{"formula": "In(101)/β-gallia-type Al2O3(100)", "xc": "r²SCAN+rVV10", "separation between the metal and substrate slabs [Å]": 3.19}
{"formula": "Pb(111)/SnO(001)", "xc": "r²SCAN+rVV10", "separation between the metal and substrate slabs [Å]": 3.50}
{"formula": "single-layer GeS on a Cr(110) electrode", "xc": "r²SCAN+rVV10", "remark": "the sheet didn't stay whole", "sheet-to-surface distance [Å]": 1.806}
{"formula": "In(101)/LaOBr(001)", "xc": "r²SCAN+rVV10", "separation between the metal and substrate slabs [Å]": 3.45}
{"formula": "Ga(010)/YF3(010)", "xc": "r²SCAN+rVV10", "separation between the metal and substrate slabs [Å]": 2.92}
{"formula": "Pb(001)/KCl(001)", "xc": "r²SCAN+rVV10", "separation between the metal and substrate slabs [Å]": 3.56}